First-principles data

Crystal & Symmetry & Case & Method & Remark & ⁶⁷Zn isotropic hyperfine interaction A_iso [MHz] & Zn-67 anisotropic HFCC A_dip (A∥ = A_iso + 2A_dip) [MHz] \\
\hline
InGaZnO4 & P2/m & Al on Ga's site next to interstitial F, Ga and Zn ordered in rows, charge +2, spin 3/2, about C1 symmetry, nucleus: Zn with 4 O at 1.94 to 2.00 Å, 4.23 Å from the atom with the most spin & r²SCAN on HSE06 geometries & the isotropic part lacks core polarization & -7.34 & 0.71 \\
B4 zinc oxide & - & defect pair of a vacancy on the Zn sublattice and a Ga substitutional on Zn, charge +1, spin 1, about Cs symmetry, nucleus: Zn with 4 O at 1.94 to 2.00 Å, 2.0 Å from the atom with the most spin, mean of 2 alike, the higher in isotropic coupling's size of 2 such & PBEsol on HSE06 geometries & the isotropic part lacks core polarization & -7.90 & -1.15 \\